| compound | space group | case | theory | remark | result | experimental value |
|---|---|---|---|---|---|---|
| LaPt | - | thin (110)-oriented layer, about 13 Å thick, with gadolinium in place of the outermost lanthanum | DFT-PBEsol | - | mean NN distance 2.838 angstrom; thickness between the outermost atoms 10.45 angstrom; substituent–host nearest-neighbor distance in the film 2.762 angstrom | - |
| tetragonal Cu₄CrSe₄ | No. 121 | Mo atom occupying a Cr lattice site (MoCr), 1/4 substitution | DFT-PBEsol | - | energy of substitution 0.46 eV | - |
| cubic Ba₂MgBiO₆ | No. 225 | Ca atom occupying a Mg lattice site (CaMg), 1/4 substitution | DFT-PBEsol | - | electronic DOS in a window of about ±0.4 eV centered on the Fermi energy 0.717 states/eV per atom | - |
| trigonal Ca₂PdPtO₆ | No. 149 | - | EV93 | doubtful | m_e* 1.81 m₀ | - |
| tetragonal SrIrCoSi₂ | No. 119 | Mn atom occupying a Co lattice site (MnCo), 1/5 substitution | DFT-PBEsol | - | energy of substitution 0.53 eV | - |
| monoclinic CsSnSb | No. 12 | - | DFT-r2SCAN | - | volume 42.0 A^3/atom | - |
| tetragonal Cu₈Ge | No. 139 | (100)-oriented surface, 7.6-Å-thick slab | mBEEF | doubtful: it includes the strain energy of another functional's geometry | specific surface energy 1.35 J/m2 | - |
| triclinic Lu₂V₂SeO₇ | No. 1 | middle impurity pair | CHGNet 0.3.0+D3(BJ) (machine-learned potential) | - | energy change ΔE on forming the pair from isolated defects -0.546 eV | - |
| orthorhombic dicalcium stannate | No. 55 | (100)-oriented surface, 5.7-Å-thick slab | DFT-HSE06 | - | calculated E_g^dir 2.800 eV | bulk Ca2SnO4 (Pbam): band gap 5.05 eV |
| cubic CoNiZn₂ | No. 225 | (110)-oriented surface, 4.0-Å-thick slab | DFT-r2SCAN | - | net magnetization 0.45 μB/atom | - |
| tetragonal Sc₂IrAl | No. 123 | (110)-oriented surface, 4.7-Å-thick slab | DFT-HSE06 | - | electron work function 3.78 eV | - |
| trigonal Rb₂YScS₄ | No. 164 | (11-20)-oriented surface, 5.9-Å-thick slab | DFT-HSE06 | - | E_vac − E_CBM 1.95 eV | - |
| monoclinic RbK₂SnSb₃ | No. 8 | (010)-oriented surface, 4.3-Å-thick slab | DFT-PBEsol | - | ionisation energy 3.09 eV | - |
| Mg2Ru2P | P4/mbm | - | DFT-PBEsol | - | heat of formation -0.41 eV atom⁻¹ | - |
| monoclinic Pd₆ZnIn₅ | No. 12 | (010)-oriented surface, 20.5-Å-thick slab | BEEF-vdW | - | electron work function 4.63 eV | - |
| trigonal Co₂PdNi | No. 156 | - | AM05+SOC | - | max. atomic spin moment m_s 1.837 Bohr magnetons; magnitude of the largest atomic orbital magnetic moment 0.085 Bohr magnetons | - |